PET-OMat-S (machine-learned potential) gives Ba2Sr2Bi2S [I4/mmm] (remark: doubtful: the cell and its end members may not have kept one structure) an excess enthalpy over a mechanical mixture of I4/mmm Sr4Bi2S and I4/mmm Ba4Bi2S of -78.27 meV per atom. r2SCAN predicts that the Fe_Ni defect in CoNiZn2 [Fm-3m] (1 in 8) has a ΔE_sub of 0.13 eV. PBEsol predicts that the W_Ta defect in tantalum dioxide fluoride (TaO2F) [Ima2] (1 in 8) (remark: doubtful) has a ΔE_sub of 3.19 eV. PBEsol gives InAl5P2Bi4 [P1] a length of lattice vector a of 4.303 angstrom, a lattice parameter b of 8.675 angstrom, a lattice parameter c of 9.666 angstrom, a calculated density of 5.574 g cm⁻³, a mean nearest-neighbor separation of 2.547 angstrom and an avg. distance from Bi to its 4 NNs of 2.736 angstrom. HSE03+SOC predicts that BaPdGe2 [R-3m] has a density of states N(E) averaged over approximately E_F ± 0.2 eV of 0.317 states/eV per atom and a mean carrier speed at the Fermi energy of 6.234 10⁵ m/s. r2SCAN predicts that the (100) surface of BaAlSiF [P4/nmm] (12.6 Å film) (remark: doubtful: the gap is so narrow that the bands may be crossed or inverted) has a calculated band gap of 0.07 eV. PBEsol gives the (110) surface of Hf2Zn2Ga [Cmmm] (12.0 Å film) a work function of 3.81 eV. r2SCAN predicts that the neutral V_Y defect (next to 2 B and 4 Se) in Y5BSe4 [I4/m] (40-atom cell) has an average displacement of first-nearest-neighbor atoms away from the defect site of 0.082 angstrom and a largest displacement magnitude among host-lattice atoms of 0.289 angstrom. PET-OMAD-S (machine-learned potential) predicts that the B_C defect in MgLa2CoC [P4/mmm] (1 in 6) has a ΔE_sub of 0.51 eV. PBEsol predicts that the (010) surface of Sc7Rh2Se2 [Imm2] (14.0 Å film) has a work function of 3.88 eV. PBEsol gives CaTi2IrO8 [Cmmm] a density of states N(E) averaged over approximately E_F ± 0.4 eV of 0.417 states/eV per atom. vdW-DF-C09 gives Sb3Te2 [R-3m] (remark: doubtful: it includes the strain energy of another functional's geometry) a formation energy of -0.04 eV per atom. HSE06 gives the (100) surface of BaCo2Ge2 [I4/mmm] (5.9 Å film) (remark: doubtful: it includes the strain energy of another functional's geometry) an E_surf of 1.20 J m-2. HSE06 gives the (101) surface of Ru2IrSi3 [P4/mmm] (11.2 Å film) (remark: doubtful: it includes the strain energy of another functional's geometry) an E_surf of 1.69 J m-2. r2SCAN predicts that N substituting for O (6-fold site) in Na2MgIrO4 [P2/m] (6.25% N) has a length of lattice vector a of 5.248 angstrom, a lattice parameter b of 3.138 angstrom, a lattice parameter c of 5.554 angstrom, a ⟨d_NN⟩ (dopant site, 6-fold coordination) of 2.255 angstrom and a ΔV_atom/V_atom of 0.740 %. r2SCAN predicts that the neutral Ca_Al defect in Ca2RhAl3 [R-3m] (24-atom cell) has an average displacement of first-nearest-neighbor atoms away from the defect site of 0.123 angstrom and a largest displacement magnitude among host-lattice atoms of 0.128 angstrom. r2SCAN predicts that the In_Sn defect in Ca3PtGa3Sn2 [P31m] (1 in 6) has a length of lattice vector a of 7.271 angstrom, a lattice parameter c of 4.429 angstrom, a ⟨d_NN⟩ (dopant site, 9-fold coordination) of 3.060 angstrom and a ΔV_atom/V_atom of 0.205 %. DD-RSH-CAM predicts that the Bi_Sn defect in SnTiO3 [P-1] (1 in 6) has a total spin magnetic moment of the cell of 1 Bohr magnetons and a maximum spin magnetic moment on a single atom of 0.894 Bohr magnetons. mTASK predicts that Zr2Pd4ZnAl [P-3m1] has a density of states N(E) averaged over approximately E_F ± 0.4 eV of 0.499 states/eV per atom. HSE06 gives the (110) surface of Ta5W [P4/mmm] (6.9 Å film) a density of states N(E) averaged over approximately E_F ± 0.2 eV of 0.909 states/eV per atom. r2SCAN predicts that the Mg_Mn defect in MnNiF6 [R-3] (1 in 4) has a total spin magnetic moment of the cell of 19 Bohr magnetons and a maximum spin magnetic moment on a single atom of 2.647 Bohr magnetons. r2SCAN predicts that the (110) surface of CoPt4Zn [P4/mmm] (7.7 Å film) (remark: doubtful: it includes the strain energy of another functional's geometry) has an E_surf of 2.01 J m-2. MS-B86bl gives Ta3MoC4 [Pm-3m] a cell volume per atom of 10.9 Å3/atom. r2SCAN predicts that Mn6Ge2P [P-62m] has a density of states N(E) averaged over approximately E_F ± 0.4 eV of 0.389 states/eV per atom, a near-E_F spin polarization of -40.18 % and a maximum spin magnetic moment on a single atom of 3.378 Bohr magnetons.